Calculated properties

| Crystal | Space group | Case | Theory | Result |
|---|---|---|---|---|
| Ge2Sb2Se5 | Cm | (010) surface, 11.2 Å film | PBE | ionization potential 4.29 eV |
| CV2 | P-3m1 | (11-20) surface, 7.2 Å film | PBEsol | D(E) averaged from about 0.2 eV below to about 0.2 eV above E_F 0.658 states/eV per atom; spin polarization around the Fermi energy 16.70 %; maximum site-projected spin moment 0.520 μ_B |